Computed values

Compound, Symmetry, Method, Remark, Result
In2B4N3P3, #21, GGA-PBEsol, -, formation energy per atom -0.11 eV atom⁻¹
SnPb3Cl4I4, #1, rVV10, doubtful: it relaxed to a cell whose proportions differ from the given one's by over 8%, bulk elastic modulus 22 GPa